r2SCAN+rVV10 run on hydroxylated m-HfO2(001) slab with 7.6 bridge-bonded OH per nm² of surface, surface O atom (bonded to 2 Hf, and to Mo of the adsorbate; 0.3 Å below the adsorbate-free surface's top heavy atom) beside intact adsorbed MoO2Cl2, adsorbate coverage of 0.95 per nm² finished: bond length d(O-Hf) = 2.11 Å, O(surface)-Mo(adsorbate) bond distance = 1.92 Å